Calculated properties

B1 ZrN; PBEsol; density of electronic states g(E) within roughly 0.2 eV on either side of the Fermi level: 0.325 states/eV per atom; mean Fermi velocity ⟨v<sub>F</sub>⟩: 10.39 10⁵ m/s
Ca<sub>2</sub>LiGa<sub>3</sub>Al<sub>4</sub> (P-4m2), using the Ca<sub>2</sub>CuGa<sub>3</sub>Al<sub>4</sub> cell parameters; HSE06; density of electronic states g(E) within roughly 0.2 eV on either side of the Fermi level: 0.183 states/eV per atom; Hill shear modulus: 44.48 GPa; E<sub>Hill</sub>: 108.5 GPa; elastic constant C<sub>11</sub>: 112.4 GPa; elastic constant C<sub>12</sub>: 41.77 GPa; elastic constant C<sub>13</sub>: 31.69 GPa